Computed values

Zr$_2$TaC$_2$ (C2/c), neutral carbon-site vacancy (V$_\text{C}$), C-rich / r²SCAN / formation energy 2.7 eV